First-principles data

Ca₂Zn₃Al₆ in P6̄2m, (213̄1) slab / r2SCAN / surface energy per unit area 1.08 J m-2
MgBeTe₂ in I4̄2d / r2SCANh (remark: without LO-TO splitting) / top zone-centre optical mode 453 1/cm
LiGaTeS in I2₁2₁2₁ / AMSET without the carriers' screening of phonons (r2SCAN's bands fitted to HSE06's, with spin-orbit coupling) / AMSET electron drift mobility at T = 600 K 31 cm² V⁻¹ s⁻¹ / AMSET-calculated power factor (PF) at 600 K, maximised over electron concentration 7.7 μW/(cm K²) / n-type Seebeck coefficient S (10¹⁹ cm⁻³, 600 K, AMSET) -308 μV K⁻¹ / maximum n-type thermoelectric figure of merit at 600 K for an assumed κ_L 0.33 / electron drift mobility along the second-best axis at T = 600 K from AMSET 29 cm² V⁻¹ s⁻¹ / electron POP scattering rate at 600 K (undoped crystal) 116.8 per ps
silicon monotelluride in Cmc2₁ / vdW-DF-cx / atomic volume 27.4 Å³/atom
Hf₂NiAl₃ in R3̄m, (112̄3) slab / r2SCAN / electron work function 4.10 eV
1T-ZrTe2 in P-3m1 / phonons alone in PBEsol, at 300 K (remark: relaxed again to a volume 10% smaller than its try's) / electron mean free path at 300 K 6.8 nm
SrCaZn in P4/nmm / r2SCAN / B_0 22 GPa
ordered Mg₀.₅Zn₀.₅O in Pmc2₁ / r2SCAN / lattice thermal conductivity along the most conductive direction at 300 K (BTE, r2SCAN) 38.48 W/mK
Zr₂Ni₆Cu in C2/m / r2SCAN / atomic volume 12.8 Å³/atom
Zr₃SnO₈ in P1̄ / HSE06 / calculated smallest direct band-gap energy E_g,dir 4.92 eV
SrBi2O6 in P-31m / DD-r2SCANH with spin-orbit coupling / E_g^dir − E_g (DD-r2SCANH) 0.11 eV
K₂TbCl₅ in Pnma / r2SCAN / shear modulus G 13 GPa / tensile modulus 32 GPa